First-principles data

| compound | system | functional | remark | result |
|---|---|---|---|---|
| RhO(cod) adsorbed on Rh(211) | cod: 1,5-cyclooctadiene | rev-vdW-DF2 | - | net QTAIM charge on the adsorbate -0.29 e; adsorbate-induced work function change, one adsorbate per 1.78 nm² -0.64 eV; top harmonic vibrational frequency of the adsorbed species 3020 cm-1 |
| AlCl3 adsorbed on Mo(110)-(2×1)-O with 0.5 ML O in threefold hollows | molecularly adsorbed at 0.89 per nm² | r²SCAN+rVV10 | at best metastable, as a reacted form is lower in r2SCAN+rVV10 | net atoms-in-molecules (Bader) charge on the adsorbate 0.17 e; ΔΦ 0.20 eV |
| H2 adsorbed on bare Ru(0001) | coverage 0.99 per nm², intact | r²SCAN+rVV10 | partly dissociated, with a bond stretched by over 18%; at best metastable, as a reacted form is lower in r2SCAN+rVV10 | net atoms-in-molecules (Bader) charge on the adsorbate -0.07 e; ΔΦ -0.19 eV |
| H2S adsorbed on the α-cristobalite SiO2 (101) surface (4.9 single silanols nm⁻²) | molecularly adsorbed at 0.61 per nm² | r²SCAN+rVV10 | - | net atoms-in-molecules (Bader) charge on the adsorbate 0.04 e; change in vacuum level on adsorption 0.04 eV |
| pyridine adsorbed on hydroxylated monoclinic HfO2(-111), with 2.3 terminal OH and 2.3 bridging OH per nm² | molecularly adsorbed at 0.76 per nm² | r²SCAN+rVV10 | - | net atoms-in-molecules (Bader) charge on the adsorbate 0.08 e; change in vacuum level on adsorption -0.96 eV |
| CH2NCH adsorbed on NiSi(111) exposing both Ni and Si atoms | - | rev-vdW-DF2 | - | net QTAIM charge on the adsorbate -1.90 e; adsorbate-induced work function change, one adsorbate per 1.16 nm² -0.32 eV; top harmonic vibrational frequency of the adsorbed species 3009 cm-1 |
| POF3 on PF3-precovered Ir(111) (2.9 PF3/nm²) | cell cross-section 1.03 nm^2 | rev-vdW-DF2 | - | net QTAIM charge on the adsorbate -0.61 e; Δφ on adsorption 0.30 eV; top harmonic vibrational frequency of the adsorbed species 839 cm-1 |